Computed values

| compound | case | functional | remark | segregation energy from a substitutional site in bulk Al3Sc (negative if bound) [eV] |
|---|---|---|---|---|
| P substituting for Sc at the Σ5 (210)[001] symmetric tilt grain boundary in L12 Al3Sc | substituting on the most compressed Sc site, one solute atom per 1.12 nm² | r²SCAN | not checked against measurements; the solute relaxes over 1 Å off that site | -1.46 |